DFT results

* BaPt2Al (space group Pnma): r2SCAN meta-GGA theoretical density 10.57 g cm⁻³, energy relative to competing phases 151 meV per atom, cohesive energy 5.09 eV/atom, density of states at the Fermi level 0.35 per eV per atom
* Nb2Se2S (space group P2_1/m): r2SCAN meta-GGA bulk modulus 76 GPa
* AlGe2Sb (space group I-42d): r2SCAN+rVV10 calculated band gap 0.50 eV
* chalcopyrite silver indium sulfide (space group I-42d): Boltzmann equation in r2SCAN+rVV10 ratio of coherence conductivity κc to total lattice thermal conductivity κL at 300 K (BTE with the r2SCAN functional) 17.00 %, ratio of largest to smallest principal lattice thermal conductivity at 300 K from the phonon Boltzmann equation at the r²SCAN level 1.04, κ_lat along the lowest-conductivity axis (T = 300 K, BTE, r²SCAN) 0.69 W/(m·K), r2SCAN BTE mode-averaged phonon linewidth normalized by frequency at 300 K 3.60 %, directionally averaged lattice thermal conductivity κL at 300 K from the r2SCAN phonon BTE 0.70 W/(m·K)
* Nd2Ta2O7Cl2 (space group C2/m): r2SCAN meta-GGA ΔHf -3.28 eV/atom
* Mg6ZnMnO8 (space group P4/mmm): r2SCAN+U theoretical density 4.25 g cm⁻³, energy relative to competing phases 26 meV per atom
* MgMnCl4 (space group R-3m): Boltzmann equation in r2SCAN+U+rVV10 (remark: without scattering by spins) lattice thermal conductivity along the least conductive direction at 300 K (BTE, r2SCAN+U) 0.69 W/(m·K), κL,max/κL,min at 300 K from the r²SCAN+U phonon BTE 10.35, directionally averaged lattice thermal conductivity κ_lat at 300 K from r2SCAN+U with van der Waals corrections 4.97 W/(m·K)
* Zr2B3 (space group Cmcm): r2SCAN meta-GGA magnetization M 0.00 μ_B/atom